Computed values

formula & symmetry & case & theory & calculated energy gap [eV] & measured \\
\hline
GeSiO$_4$ & P2$_1$/c, monoclinic & (010) face, film thickness 6.6 Å & HSE06@PBE & 4.65 & - \\
B2 rubidium chloride & - & (110) face, film thickness 16.5 Å & PBE+D3(BJ) & 4.35 & bulk RbCl (NaCl structure, Fm-3m): band gap = 8.35 eV \\
hafnium oxide & - & (001) thin film, t ≈ 8 Å, outermost Hf atoms replaced with Ge & HSE06@PBE & 4.33 & - \\
SnHf$_2$S$_6$ & C2/m, monoclinic & two-dimensional structure, 2L & DFT (LDA) & 0.88 & - \\